Simulation summary

[SevenNet-0 (machine-learned potential)] TaTiW2 in Fm-3m: bulk modulus = 212 GPa
[PET-OMat-S (machine-learned potential)] intermetallic BaLa in P-6m2: bulk modulus = 15 GPa
[HSEsol] Ag2InGaSeTe3 in P1: bulk modulus = 50 GPa
[PBEsol] LiLa2AuO2Te2 in P-4m2: bulk modulus = 67 GPa
[PBEsol] zirconium aluminum nitride Zr4AlN3 in Pm-3m: bulk modulus = 187 GPa
[PET-OMAD-S (machine-learned potential)] barium copper antimonide BaCuSb in P-6m2: bulk modulus = 46 GPa
[PBEsol] SrSnP2O8 in C2/m: bulk modulus = 69 GPa
[PET-MAD-S 1.6+D3(BJ) (machine-learned potential)] RbMg4PAs2 in P4/mmm: bulk modulus = 32 GPa